Ti6NbAlC4 (P-6m2, hexagonal); r2SCAN meta-GGA; electronic DOS in a window of about ±0.4 eV centered on the Fermi energy 0.445 states/eV per atom
AgPt2Zn2Ga2 (R-3m); PET-MAD-S 1.6 (machine-learned potential) (remark: without LO-TO splitting); maximum zone-center phonon frequency (no LO-TO splitting) 208 cm-1
TaFePtPd (I-4m2, tetragonal), (001) in-plane biaxial strain of +1%; PBEsol+DMFT; long-time d-shell moment in the paramagnet (maximum over sites) 1.907 μB; instantaneous d-shell moment (maximum over sites) 2.368 μB; quasiparticle mass renormalisation 3.552
Rb2TlPO4 (Imm2, orthorhombic); DFT (PBEsol); lowest zone-centre optic mode frequency (negative when imaginary) 27.38 cm-1; average high-frequency dielectric constant 3.256; static refractive index n(0) averaged over directions 1.804
A15 Nb3Ir, (001) in-plane biaxial strain of -0.5%; HSE06 hybrid DFT; electronic DOS in a window of about ±0.2 eV centered on the Fermi energy 0.403 states/eV per atom; strain energy 1.450 meV/atom; mean in-plane normal stress in the tension-positive convention -2.740 GPa
SnGeSi6 (Pmm2), at 3 GPa; GFN1-xTB (tight binding); lowest zone-centre optic mode frequency (negative when imaginary) 30.41 cm-1
Hf2RuZn (P4/mmm, tetragonal); AM05; electronic DOS in a window of about ±0.2 eV centered on the Fermi energy 0.385 states/eV per atom; ⟨v_F⟩ 3.575 10⁵ m/s
VPd2 (Immm, orthorhombic), uniaxial strain ε = -1.6% along [001]; HSE06 hybrid DFT (remark: without LO-TO splitting); maximum zone-center phonon frequency (no LO-TO splitting) 231 cm-1